DFT results

corundum (alumina), pair made of C on the Al site and Ge on the Al site (C_Al–Ge_Al), charge state 0, C3 symmetry by PBEsol at r2SCAN's lattice -> mean C–O distance (defect C to 3 O neighbours) 1.495 angstrom